Simulation summary

| Compound | Case | Theory | Remark | ⁷³Ge A-tensor principal component with the smallest absolute value [MHz] | Principal HFCC A(⁷³Ge), intermediate in magnitude [MHz] | Principal component of A(⁷³Ge) with the largest absolute value [MHz] |
|---|---|---|---|---|---|---|
| alpha-Ge | indium-sulfur pair (InGe–SGe), at the measured lattice, charge 0, spin 1/2, about C3v symmetry, nucleus: Ge with 3 Ge at 2.45 Å and 1 S at 2.47 Å, with the most spin, mean of 3 alike | hybrid DFT (HSE06) | the cell is far too small for this state; sensitive to the k-mesh; the isotropic part lacks core polarization | -49.2 | -49.4 | -67.0 |